DFT results

C14H28CoN2O12 (P-1, No. 2); r²SCAN+U+rVV10 shifted to the HSE06 gap; onset of direct absorption at 1 per μm: 3.25 eV; calculated onset above band gap: 0.03 eV; onset of direct absorption at 10 per μm: 3.35 eV; direct absorption at 589 nm: 0.00 per μm; efficiency of an ideal solar cell 0.5 μm thick by direct absorption: 1.8 %
Ag2MgInF7 weberite; r²SCAN shifted to the HSE06 gap; onset of direct absorption at 1 per μm: 4.35 eV; calculated onset above band gap: 0.91 eV; onset of direct absorption at 10 per μm: 6.90 eV; direct absorption at 589 nm: 0.00 per μm; efficiency of an ideal solar cell 0.5 μm thick by direct absorption: 0.2 %
sodium tetrahydroxyborate (NaB(OH)4) (P2_12_12_1, No. 19); r²SCAN shifted to the HSE06 gap; onset of direct absorption at 1 per μm: 7.44 eV; calculated onset above band gap: 0.23 eV; onset of direct absorption at 10 per μm: 8.26 eV; direct absorption at 589 nm: 0.00 per μm; efficiency of an ideal solar cell 0.5 μm thick by direct absorption: 0.0 %
delafossite silver aluminum oxide (R-3m, No. 166); r²SCAN shifted to the HSE06 gap; onset of direct absorption at 1 per μm: 4.16 eV; calculated onset above band gap: 1.35 eV; onset of direct absorption at 10 per μm: 4.20 eV; direct absorption at 589 nm: 0.00 per μm; efficiency of an ideal solar cell 0.5 μm thick by direct absorption: 0.0 %
CsSO3Cl (P2_1/c, No. 14); r²SCAN shifted to the HSE06 gap; onset of direct absorption at 1 per μm: 6.34 eV; calculated onset above band gap: 0.11 eV; onset of direct absorption at 10 per μm: 6.93 eV; direct absorption at 589 nm: 0.00 per μm; efficiency of an ideal solar cell 0.5 μm thick by direct absorption: 0.0 %
Sr3ZnO4 (Cmmm); r²SCAN shifted to the HSE06 gap; onset of direct absorption at 1 per μm: 3.78 eV; calculated onset above band gap: 0.27 eV; onset of direct absorption at 10 per μm: 4.71 eV; direct absorption at 589 nm: 0.00 per μm; efficiency of an ideal solar cell 0.5 μm thick by direct absorption: 0.6 %
Rb3Mn2Cl7 (I4/mmm); r²SCAN+U+rVV10 shifted to the HSE06 gap; onset of direct absorption at 1 per μm: 5.63 eV; calculated onset above band gap: 0.18 eV; onset of direct absorption at 10 per μm: 5.77 eV; direct absorption at 589 nm: 0.00 per μm; efficiency of an ideal solar cell 0.5 μm thick by direct absorption: 0.0 %
BiGa2OF7 (Imm2, No. 44); r²SCAN shifted to the HSE06 gap + spin-orbit coupling; onset of direct absorption at 1 per μm: 5.38 eV; calculated onset above band gap: 0.09 eV; onset of direct absorption at 10 per μm: 5.43 eV; direct absorption at 589 nm: 0.00 per μm; efficiency of an ideal solar cell 0.5 μm thick by direct absorption: 0.0 %
C14H10F2N2 (P21/c); r²SCAN+rVV10 shifted to the HSE06 gap; onset of direct absorption at 1 per μm: 3.07 eV; calculated onset above band gap: 0.00 eV; onset of direct absorption at 10 per μm: 3.12 eV; direct absorption at 589 nm: 0.00 per μm; efficiency of an ideal solar cell 0.5 μm thick by direct absorption: 3.8 %
Nd5O4(TeO3)2Cl3 (C2/m, No. 12); r²SCAN shifted to the HSE06 gap (remark: 4f levels left out); onset of direct absorption at 1 per μm: 5.14 eV; calculated onset above band gap: 0.36 eV; onset of direct absorption at 10 per μm: 5.76 eV; direct absorption at 589 nm: 0.00 per μm; efficiency of an ideal solar cell 0.5 μm thick by direct absorption: 0.0 %
yttrium trifluoride (YF3) (P6_3cm, No. 185); r²SCAN shifted to the HSE06 gap; onset of direct absorption at 1 per μm: 10.21 eV; calculated onset above band gap: 0.13 eV; onset of direct absorption at 10 per μm: 10.47 eV; direct absorption at 589 nm: 0.00 per μm; efficiency of an ideal solar cell 0.5 μm thick by direct absorption: 0.0 %
barium calcium uranium oxide Ba2CaUO6 (C2/m, No. 12); r²SCAN shifted to the HSE06 gap; onset of direct absorption at 1 per μm: 4.81 eV; calculated onset above band gap: 0.69 eV; onset of direct absorption at 10 per μm: 5.08 eV; direct absorption at 589 nm: 0.00 per μm; efficiency of an ideal solar cell 0.5 μm thick by direct absorption: 0.0 %
cesium potassium thallium fluoride CsKTl2F4 (P2/m, No. 10); r²SCAN shifted to the HSE06 gap; onset of direct absorption at 1 per μm: 4.22 eV; calculated onset above band gap: 0.17 eV; onset of direct absorption at 10 per μm: 4.87 eV; direct absorption at 589 nm: 0.00 per μm; efficiency of an ideal solar cell 0.5 μm thick by direct absorption: 0.0 %
Ba2Mg2B2TeO10 (Cmce, No. 64); r²SCAN shifted to the HSE06 gap; onset of direct absorption at 1 per μm: 5.55 eV; calculated onset above band gap: 0.41 eV; onset of direct absorption at 10 per μm: 6.12 eV; direct absorption at 589 nm: 0.00 per μm; efficiency of an ideal solar cell 0.5 μm thick by direct absorption: 0.0 %
C12H22O6Zn (P-1); r²SCAN+rVV10 shifted to the HSE06 gap; onset of direct absorption at 1 per μm: 4.46 eV; calculated onset above band gap: 0.20 eV; onset of direct absorption at 10 per μm: 4.57 eV; direct absorption at 589 nm: 0.00 per μm; efficiency of an ideal solar cell 0.5 μm thick by direct absorption: 0.0 %
rubidium barium tin oxide Rb2BaSnO4 (I-4, No. 82); r²SCAN shifted to the HSE06 gap; onset of direct absorption at 1 per μm: 4.37 eV; calculated onset above band gap: 0.42 eV; onset of direct absorption at 10 per μm: 4.91 eV; direct absorption at 589 nm: 0.00 per μm; efficiency of an ideal solar cell 0.5 μm thick by direct absorption: 0.0 %